First-principles data

[harmonic transition-state theory on rev-vdW-DF2] the reaction SiClF2* → SiF2* + Cl* on Si/Ti-terminated C54-TiSi2(131) (axes a < b < c) (remark: this method missed its lab check on barriers): 200 °C forward rate constant, log10(k/s⁻¹) = 12.2, 300 °C forward rate constant, log10(k/s⁻¹) = 12.2, 400 °C forward rate constant, log10(k/s⁻¹) = 12.2, log10 of the reverse rate coefficient in s⁻¹ per surface site at 300 °C, for unit coverages of the reacting species = 7.1
[PBE0-D3(BJ)/SMD//B3LYP-D4 with no outer waters] the aqueous conversion of [Hg(C3H4N2)(H2O)5]²⁺ (distorted octahedral, singlet, ligand bound by 1 ring N, protonated at ring N) to [Hg(C3H4N2)(H2O)2]²⁺ (T-shaped, singlet, ligand bound by 1 ring N, protonated at ring N), balanced by liquid water; ligand, in any protonation state: imidazole (remark: not checked against measurements): standard Gibbs energy change at 25 °C = -4.0 kJ mol⁻¹